Computed values

r²SCAN run on AuSn4SeS2 [P2/m] finished: calculated E_g^SOC = 0.00 eV
r²SCAN run on La8PtAu2 [C2/m] finished: unscreened plasma frequency = 2.29 eV, √⟨v_F²⟩ = 2.80 ×10⁵ m/s, figure of merit ρ_0λ = 27.9 ×10⁻¹⁶ Ω m², minimum plasma frequency = 2.01 eV, ħω_p (max) = 2.45 eV, product of bulk resistivity and mean free path (ρ_0λ) along the optimal axis = 24.9 ×10⁻¹⁶ Ω m²
r²SCAN run on Zr2Ti5Co2Pd [P4/mbm] finished: zirconium 4d density of states at the Fermi energy per eV per zirconium atom = 1.26, titanium 3d density of states at the Fermi energy per eV per titanium atom = 1.04, cobalt 3d density of states at the Fermi energy per eV per cobalt atom = 0.33, palladium 4d density of states at the Fermi energy per eV per palladium atom = 0.33
r²SCAN run on Sr2GdPaO6 [Fm-3m] finished: d_NN(Pa–O) = 2.15 angstrom, d_NN(Gd–O) = 2.24 angstrom, d_NN(Sr–O) = 3.10 angstrom
r²SCAN run on Ca3PdAg [P21/c] finished: Pd–Pd nearest-neighbor distance = 2.87 angstrom, d_NN(Ca–Pd) = 2.89 angstrom, Ag–Ag nearest-neighbor distance = 2.98 angstrom
r²SCAN+rVV10 run on Rb2PbU3S8 [R3m] finished: effective density of states in the valence band at room temperature = 5.1e+20 cm⁻³, energy separation to the next valence band of the same spin = 0.00 eV, splitting between the highest spin-up and highest spin-down valence states = 1.56 eV
r²SCAN run on YZnAl [C2/m] finished: number of electrons in occupied 4d states per Y atom = 2.4, centre of gravity of the occupied Y 4d states with respect to the Fermi energy = -1.95 eV, number of electrons in occupied 3d states per Zn atom = 9.9, centre of gravity of the occupied Zn 3d states with respect to the Fermi energy = -7.36 eV, number of electrons in occupied 3p states per Al atom = 2.7, centre of gravity of the occupied Al 3p states with respect to the Fermi energy = -2.39 eV
HSE run on Li2TaO3 [C2/m] finished: calculated energy band gap = 1.47 eV